Computed values

Ni2PTe2 [No. 194], aluminum incorporated on the nickel sublattice, 1 in every 12 substituted by HSE06+D3(BJ) (remark: doubtful) -> substitution energy -0.09 eV
FeAl2 [Fd-3m], neutral Fe vacancy, 24-atom cell, Al-rich by LDA (remark: doubtful: it includes the strain energy of another functional's geometry) -> formation energy 0.72 eV
GeSi7 [No. 160], antimony incorporated on the silicon sublattice (site 12 of 14), 1 in every 42 substituted by GFN1-xTB (tight binding) -> theoretical widest gap near the Fermi level 0.299 eV, theoretical gap between filled and empty levels 0.000 eV
LaZrNi4Ga2 [P-6m2] by WC (remark: doubtful: it includes the strain energy of another functional's geometry) -> formation energy -0.50 eV per atom
In3GaB4As6Sb2 [No. 1] by PBEsol -> volume 20.5 Å³ per atom
Cd4ZnSTe4 [No. 8], bismuth incorporated on the tellurium sublattice (site 2 of 4), 1 in every 12 substituted by PBEsol -> substitution energy 1.80 eV
KNaTeBr6 [No. 149], (11-20) surface plane, film 7.3 angstroms in thickness by HSE06 (remark: doubtful: it includes the strain energy of another functional's geometry) -> surface energy 0.14 J/m²
Ti2FePd9 [No. 123], hafnium incorporated on the titanium sublattice, 1 in every 8 substituted by r2SCAN -> density of states within about 0.4 eV of the Fermi level 0.457 states/eV per atom, spin polarisation near the Fermi level -17.87 %, net spin moment of the cell 18.02 μB, largest spin moment on one atom 3.675 μB
MoFe4 [I4/m], (100) surface, 9.6 Å film by r2SCAN (remark: doubtful) -> density of states within about 0.2 eV of the Fermi level 0.663 states/eV per atom, spin polarisation near the Fermi level -12.70 %, largest spin moment on one atom 3.071 μB
VTe4, tin incorporated on the vanadium sublattice in a sheet, 1 in every 4 substituted by r2SCAN (remark: doubtful: the moment doesn't fit the electron count, so bands are partly filled on this k-mesh) -> net spin moment of the cell 4.031 μB, largest spin moment on one atom 2.124 μB
Co5Pd3 [No. 139] by HSE06 -> density of states within about 0.4 eV of the Fermi level 0.376 states/eV per atom, spin polarisation near the Fermi level -47.13 %, largest spin moment on one atom 2.248 μB
MgGaAlS3Se [No. 1] by mTASK -> mean electron effective mass 0.69 electron masses
Ag2Cu5 [No. 139], (100) surface plane, film 4.1 angstroms in thickness by r2SCAN -> density of states within about 0.2 eV of the Fermi level 0.281 states/eV per atom
Ti4TaRu3Al2 [No. 99], (110) surface plane, film 8.5 angstroms in thickness by PET-MAD-S 1.6 (machine-learned potential) -> surface energy 2.10 J/m²
CaCuIn2 [No. 63], strontium incorporated on the calcium sublattice, 1 in every 8 substituted by vdW-DF2 -> density of states within about 0.4 eV of the Fermi level 0.378 states/eV per atom
Ti5PtZn2 [No. 139], (100) surface plane, film 3.8 angstroms in thickness by PBEsol -> mean distance to the nearest neighbour 2.608 Å, distance between the film's outermost nuclei 2.630 Å, shortest distance between two atoms 2.503 Å
TaRuCoAl [No. 216], gallium incorporated on the aluminum sublattice, 1 in every 8 substituted by vdW-DF2 -> density of states within about 0.4 eV of the Fermi level 0.590 states/eV per atom, spin polarisation near the Fermi level 42.84 %, net spin moment of the cell 7.721 μB, largest spin moment on one atom 0.800 μB
rock-salt InSe by r2SCAN -> volume 25.1 Å³ per atom
Cs2PdAuO4 [No. 38], neutral palladium self-interstitial, supercell of 32 atoms by r2SCAN+SOC -> density of states within about 0.4 eV of the Fermi level 0.434 states/eV per atom
InAl2C [No. 194], lead incorporated on the indium sublattice, 1 in every 8 substituted by r2SCAN+rVV10+SOC -> substitution energy 0.41 eV
Hg2PoTe [No. 123] by PBEsol+SOC (remark: doubtful: it includes the strain energy of another functional's geometry) -> energy of mixing from HgPo and HgTe in the Fm-3m structure 11.48 meV/atom
Ru2Rh3Pt4 [No. 12], (100) surface plane, film 5.5 angstroms in thickness by PET-MAD-S 1.6 (machine-learned potential) -> surface energy 2.84 J/m²
Hf4Al3 [No. 191], yttrium incorporated on the hafnium sublattice (14-fold site), doped with 25% yttrium and biaxially strained by +3% in the (0001) plane by PBEsol -> lattice constant a 5.466 Å, lattice constant c 5.401 Å, mean distance from the doped site to its 2 nearest neighbours 2.701 Å, change in volume per atom 2.296 %
Hf2ZrTiN2 [No. 38], (010) surface plane, film 7.5 angstroms in thickness by HSE06 -> density of states within about 0.2 eV of the Fermi level 0.447 states/eV per atom
LaYMo2N6 [Pm] by r2SCAN (remark: doubtful) -> hole mass (harmonic mean over directions) 0.977 m_e
Cu2InSeS2 [No. 9], (010) surface plane, film 11.6 angstroms in thickness by r2SCAN -> mean distance to the nearest neighbour 2.297 Å, distance between the film's outermost nuclei 10.07 Å, shortest distance between two atoms 2.188 Å
KZn4P3 [R-3m], (11-20) surface, 10.0 Å film by r2SCAN -> ionization potential 4.33 eV
Pb4SSe3 [No. 11], (001) surface plane, film 12.1 angstroms in thickness by HSE06 -> theoretical smallest direct gap 1.576 eV
Mo4Pd5Pt3 [No. 5] by SevenNet-0 (machine-learned potential) -> volume 15.3 Å³ per atom
YTi2Pd9 [P4/mmm], neutral Y-on-Pd antisite (site 3 of 4), 24-atom cell, from the pure elements by r2SCAN -> formation energy 2.10 eV
U2Co2In [No. 127], (100) surface plane, film 7.3 angstroms in thickness by LDA -> work function 3.37 eV
Ca4Pd2N [No. 139], (100) surface plane, film 7.0 angstroms in thickness by PET-OMat-S (machine-learned potential) -> surface energy 0.55 J/m²